Calculations on Fe8Pd9Pt9 (No. 83) with r²SCAN yield a formation energy of -0.2 eV per atom.

With r²SCAN, we obtain for Mg4Mn3Ga3 (No. 65) a formation energy of -0.1 eV per atom.